Simulation summary

| Compound | Case | Theory | Remark | Transition level above valence band of Si0.75Ge0.25 (-1/-2) [eV] |
|---|---|---|---|---|
| vacant Ge site near the interface between a SiO2 layer and the underlying Si0.75Ge0.25(110) held at the in-plane lattice constant of Si | 2.8 Å from interface 1 on the Si0.75Ge0.25 side, site with 4 Si neighbors | DFT-r2SCAN | one site in one model; one charge is only metastable; a nearby site is lower; a lower state of another sort isn't counted; the same calculation in HSE06 missed its lab check | 0.65 |